| Formula | Case | Functional | Remark | Result |
|---|---|---|---|---|
| amorphous indium gallium oxide with an atomic In:Ga ratio of 3:1 | In atom (bonded to 6 O; 3.28 Å from the defect) at interstitial H (charge -1; as a hydroxyl; nearest metals Ga at 2.3 Å, Ga at 2.4 Å, In at 2.8 Å, In at 3.0 Å and In at 3.1 Å) | r2SCAN | such values missed their lab check, which had only other elements; a learned potential made the glass; it may ionize in a larger cell; metals trap two of the electrons, and in HSE06 such forms are almost never as stable as charge +1 | ¹¹⁵In nuclear quadrupole coupling constant (C_Q) -222 MHz; quadrupolar asymmetry parameter ηQ 0.87 |
| amorphous In-Ga-Zn oxide (In:Ga:Zn = 2:3:1) | In atom (bonded to 5 O; 3.66 Å from the defect) at an O vacancy holding one H (charge +1; as H on metal; the missing O was bonded to 2 In and 2 Ga; nearest metals Ga at 1.9 Å, Ga at 2.4 Å, In at 2.4 Å, In at 2.8 Å and In at 3.4 Å) | r2SCAN | such values missed their lab check, which had only other elements; a learned potential made the glass | ¹¹⁵In nuclear quadrupole coupling constant (C_Q) 196 MHz; quadrupolar asymmetry parameter ηQ 0.77 |
| amorphous In2O3 | In atom (bonded to 5 O; to 6 O without the defect; 3.90 Å from the defect) at interstitial H (charge -1; as a hydroxyl; nearest metals In at 2.6 Å, In at 2.7 Å, In at 2.7 Å, In at 2.8 Å and In at 2.9 Å) | r2SCAN | such values missed their lab check, which had only other elements; a learned potential made the glass; it may ionize in a larger cell; metals trap two of the electrons, and in HSE06 such forms are almost never as stable as charge +1; includes a lasting rearrangement of the glass | ¹¹⁵In nuclear quadrupole coupling constant (C_Q) 169 MHz; quadrupolar asymmetry parameter ηQ 0.34 |
| amorphous InGaZnO_x (In/Ga/Zn molar ratio 4/1/1) | In atom (neighbours O at 2.12, 2.13, 2.15, 2.16 and 2.19 Å; H at 1.94 Å; nearest metal In at 2.98 Å; 1.94 Å from the defect) at an O vacancy holding one H (charge +1; as H on metal; the missing O was bonded to 4 In; nearest metals In at 2.1 Å, In at 2.3 Å, In at 2.5 Å, In at 2.6 Å and Ga at 3.3 Å) | LAK on r2SCAN geometries | such values missed their lab check, which had only other elements; a learned potential made the glass | ¹¹⁵In nuclear quadrupole coupling constant (C_Q) -107 MHz; quadrupolar asymmetry parameter ηQ 0.75 |
| amorphous indium zinc oxide with an atomic In:Zn ratio of 5:1 | In atom (bonded to 5 O at 2.09 to 2.22 Å), defect-free, quenched sample 3 | r2SCAN | such values missed their lab check, which had only other elements; a learned potential made the glass | ¹¹⁵In nuclear quadrupole coupling constant (C_Q) 249 MHz; quadrupolar asymmetry parameter ηQ 0.71 |
| amorphous In-Zn oxide (In:Zn = 2:1) | In atom (with a share of the trapped electrons; neighbours O at 2.08, 2.15, 2.19 and 2.35 Å; nearest metal In at 2.93 Å; 2.26 Å from the defect) at interstitial H (charge -1; as a hydroxyl; nearest metals Zn at 2.2 Å, In at 2.3 Å, In at 2.4 Å, In at 2.6 Å and Zn at 2.7 Å) | LAK on r2SCAN geometries | such values missed their lab check, which had only other elements; a learned potential made the glass; it may ionize in a larger cell; metals trap two of the electrons, and in HSE06 such forms are almost never as stable as charge +1; includes a lasting rearrangement of the glass | ¹¹⁵In nuclear quadrupole coupling constant (C_Q) -303 MHz; quadrupolar asymmetry parameter ηQ 0.68 |
| amorphous In-Ga oxide (In:Ga = 1:1) | In atom (bonded to 5 O and 1 H; to 4 O without the defect; 1.86 Å from the defect) at interstitial H (charge -1; as H on metal; nearest metals Ga at 1.8 Å, In at 1.9 Å, In at 3.0 Å, In at 3.6 Å and In at 3.7 Å) | r2SCAN | such values missed their lab check, which had only other elements; a learned potential made the glass; usually not the lowest form at this charge; includes a lasting rearrangement of the glass | ¹¹⁵In nuclear quadrupole coupling constant (C_Q) 306 MHz; quadrupolar asymmetry parameter ηQ 0.21 |
| amorphous InGaZnO_x (In/Ga/Zn molar ratio 2/1/3) | In atom (with a share of the trapped electrons; neighbours O at 2.16, 2.18, 2.23 and 2.39 Å; nearest metal Zn at 2.67 Å; 2.56 Å from the defect) at an O vacancy holding one H (charge -1; as H on metal; the missing O was bonded to 3 In; nearest metals In at 2.1 Å, In at 2.6 Å, In at 2.6 Å, Ga at 2.6 Å and Ga at 3.1 Å) | LAK on r2SCAN geometries | such values missed their lab check, which had only other elements; a learned potential made the glass; the structure isn't a minimum in HSE06; it may ionize in a larger cell; metals trap two of the electrons, and in HSE06 such forms are almost never as stable as charge +1 | ¹¹⁵In nuclear quadrupole coupling constant (C_Q) -316 MHz; quadrupolar asymmetry parameter ηQ 0.35 |
| amorphous indium zinc oxide with an atomic In:Zn ratio of 1:5 | In atom (bonded to 6 O at 2.12 to 2.44 Å), defect-free, quenched sample 5 | HSE06 on r2SCAN geometries | such values missed their lab check, which had only other elements; a learned potential made the glass | ¹¹⁵In nuclear quadrupole coupling constant (C_Q) -162 MHz |
| amorphous InGaZnO_x (In/Ga/Zn molar ratio 3/1/1) | In atom (bonded to 5 O; 2.62 Å from the defect) at interstitial H (charge +1; as a hydroxyl; nearest metals Zn at 2.4 Å, In at 2.6 Å, In at 2.7 Å, In at 2.8 Å and In at 3.4 Å) | r2SCAN | such values missed their lab check, which had only other elements; a learned potential made the glass | ¹¹⁵In nuclear quadrupole coupling constant (C_Q) -272 MHz; quadrupolar asymmetry parameter ηQ 0.35 |
| amorphous InGaZnO_x (In/Ga/Zn molar ratio 10/1/1) | In atom (neighbours O at 2.06, 2.09, 2.13, 2.16 and 2.23 Å; nearest metal In at 3.20 Å; 2.72 Å from the defect) at interstitial H (charge +1; as a hydroxyl; nearest metals In at 2.7 Å, In at 2.7 Å, In at 2.7 Å, In at 3.2 Å and In at 3.2 Å) | r2SCAN | such values missed their lab check, which had only other elements; a learned potential made the glass; the structure isn't a minimum in HSE06; the sign means little, as η is near 1 | ¹¹⁵In nuclear quadrupole coupling constant (C_Q) -190 MHz; quadrupolar asymmetry parameter ηQ 0.98 |
| amorphous In-Ga-Zn oxide (In:Ga:Zn = 3:2:1) | In atom (bonded to 7 O; to 6 O without the defect; 3.46 Å from the defect) at an O vacancy (charge +2; the missing O was bonded to 1 In, 1 Ga and 1 Zn; nearest metals In at 2.2 Å, Ga at 2.5 Å, Zn at 2.7 Å, Zn at 2.7 Å and In at 3.5 Å) | r2SCAN | such values missed their lab check, which had only other elements; a learned potential made the glass | ¹¹⁵In nuclear quadrupole coupling constant (C_Q) 136 MHz; quadrupolar asymmetry parameter ηQ 0.45 |